With r2SCAN, we obtain for HgZnAu₄Ge₂S₈ (space group Pm) a volume of 23 Å³ per atom. Calculations on a (001) slab of BiYBa (space group I4/mmm) (thickness t = 9.1 Å) with r2SCAN yield a surface energy of 0.3 J/m². Calculations on Zr3TaSe8 (space group C2/m) with r²SCAN+D3(BJ) yield a theoretical band gap of 0.0 eV. With PET-OMat-S (machine-learned potential), we obtain for Al₃Cu₂Rh (space group P3̄m1) a lowest optical phonon at the zone centre (negative if imaginary) of 104.0 cm⁻¹. Calculations on the V_Nb× defect (site 1 of 2) in NbTaAsP (space group Cc) (vs. pure elements, 32 atoms/cell) with HSE06 yield a defect formation energy of 4.6 eV. Calculations on SnGaPb₇ (space group P312) with optB86b-vdW yield an energy of formation of 0.0 eV per atom. With MS2, we obtain for the Ru_Ge defect in chalcopyrite cadmium germanium arsenide (space group I4̄2d) (sublattice concentration 1/8) (remark: doubtful: it includes the strain energy of another functional's geometry) a substitution energy of 1.2 eV. With r²SCAN+SOC, we obtain for a neutral Se vacancy (6-fold site) in CaY6Se8 (space group Fm-3m) (60-atom cell, from the pure elements) (remark: doubtful) a defect formation energy of 4.2 eV. Calculations on the V_La× defect (site 1 of 2) in La₄CaTe₅ (space group I4/mmm) (50-atom supercell) with r2SCAN yield a mean outward shift of the defect site's first shell of neighbours of -0.054 Å and a largest shift of a host atom of 0.064 Å. With HSE06, we obtain for Al₇RhRu₆ (space group P4/mmm) a density of states within about 0.4 eV of the Fermi level of 0.532 states/eV per atom. With r2SCAN, we obtain for the Oᵢ× defect in VTi₂O₅ (space group C2/c) (vs. pure elements, 32 atoms/cell) a defect formation energy of -0.6 eV. Calculations on a (112̄0) slab of AlGa₃P₂Sb₂ (space group P3m1) (thickness t = 8.2 Å) with r2SCAN yield a mean distance to the nearest neighbour of 2.409 Å, a distance between the film's outermost nuclei of 7.207 Å and a shortest distance between two atoms of 2.302 Å. With vdW-DF2, we obtain for the Mn_Pt defect in A15 PtCr₃ (sublattice concentration 1/8) (remark: doubtful: it includes the strain energy of another functional's geometry) a substitution energy of -0.3 eV. Calculations on Nb3Pd2 (space group I4/mmm) with SevenNet-l3i5 (machine-learned potential) yield a shear modulus (Hill average) of 22.30 GPa, a Young's modulus (Hill average) of 64.36 GPa, an elastic constant C11 of 226.2 GPa, an elastic constant C12 of 149.1 GPa, an elastic constant C13 of 175.9 GPa and an elastic constant C33 of 259.4 GPa. Calculations on In₂TeS (space group Pmn2₁) with PBEsol yield a lattice constant a of 4.194 Å, a lattice constant b of 4.688 Å, a lattice constant c of 11.13 Å, a density of 5.906 g/cm³, a mean distance to the nearest neighbour of 2.628 Å and a shortest distance between two atoms of 2.540 Å. Calculations on MnZrGe₂ (space group P4/nmm) with r²SCAN+rVV10 (remark: doubtful: it includes the strain energy of another functional's geometry) yield an energy of formation of -0.6 eV per atom. Calculations on Cd₄SSe₃ (space group Pmm2) with DD-RSH-CAM yield a theoretical widest gap near the Fermi level of 1.971 eV and a theoretical gap between filled and empty levels of 1.971 eV. Calculations on Ga₂AsSb (space group P2₁) with r2SCAN yield a volume of 21 Å³ per atom. Calculations on a (001) slab of Pd₃K₂Te₄ (space group Fmmm) (thickness t = 13.5 Å) with HSEsol yield an ionization potential of 4.0 eV. Calculations on the Hf_Nb defect in NbTa₄Ti₃C₄ (space group P3m1) (sublattice concentration 1/4) with MACE-MPA-0 (machine-learned potential) yield a substitution energy of -0.2 eV. Calculations on the Hᵢ× defect in PdTe (palladium monotelluride) (space group R3̄m) (28-atom supercell) with r²SCAN+rVV10 yield a density of states within about 0.4 eV of the Fermi level of 0.482 states/eV per atom. With r²SCAN+rVV10, we obtain for WFeO₄Cl (space group P4/nmm) (remark: not the ground state; doubtful) a mean electron mass of 1.59 electron masses. Calculations on the Si_Mg defect in MgGeP₂ (magnesium germanium phosphide) (space group I4̄2d) (sublattice concentration 1/8) with HLE16 (remark: doubtful) yield a theoretical widest gap near the Fermi level of 0.873 eV. In the lab, undoped MgGeP2 (sphalerite, F-43m) shows a band gap of 2.0 eV. With PBEsol, we obtain for a (100) slab of Co₈Fe (space group I4/mmm) (thickness t = 7.4 Å) a net moment of 1.8 μB per atom. With PET-OMat-S+D3(BJ) (machine-learned potential), we obtain for Zn₂CdMgTe₄ (space group Cm) a volume of 31 Å³ per atom. With optB86b-vdW, we obtain for a nanosheet of SnZrHf₂S₈ (space group C2/m) (3 ML) an ionization potential of 6.6 eV. With r²SCAN+rVV10, we obtain for Ir substituting for Ni (site 1 of 2) in Ni4ZnO8 (space group R-3m) (1 in 8) (remark: not the ground state; doubtful: the cells may differ in a second way, such as a distortion that only some of them made, so their differences needn't come from the stated change) a substitution energy of 1.1 eV. Calculations on RhCu7 (space group Fm-3m) with SOGGA yield a density of states within about 0.4 eV of the Fermi level of 0.496 states/eV per atom. Calculations on Y₂MgSe₃ (space group I4/mmm) with PBEsol yield an energy of formation of -1.6 eV per atom. Calculations on the Y_Zr defect in CdI2-type zirconium ditelluride (sublattice concentration 1/9) with PET-MAD-S 1.6 (machine-learned potential) (remark: doubtful: it includes the strain energy of another functional's geometry) yield a substitution energy of -0.6 eV. With HSE06, we obtain for the (010) surface of Mg2Cd3S2Se3 (space group Cm) (4.2 Å film) an ionization potential of 6.7 eV. With r²SCAN+D3(BJ)-ATM, we obtain for Br substituting for O in geikielite (MgTiO3) (space group R-3) (1 in 24) a theoretical widest gap near the Fermi level of 2.844 eV and a theoretical gap between filled and empty levels of 0.856 eV. In experiments on undoped MgTiO3 (geikielite, R-3), the band gap is 3.7 eV.